Calculated properties

According to r²SCAN, Ca5MgTe6 (space group P31m) (remark: doubtful: the cell and its end members may not have kept one structure) has an energy of mixing ΔE_mix (reference states: MgTe and CaTe, both in space group P63mc) of 28.50 meV atom⁻¹.